Calculated properties

formula; space group; functional; ε(0)
monoclinic Na2HOCl; P21/m, monoclinic; r2SCAN; 6.2
monoclinic KRbPdO2; C2/m, monoclinic; PBEsol; 10.0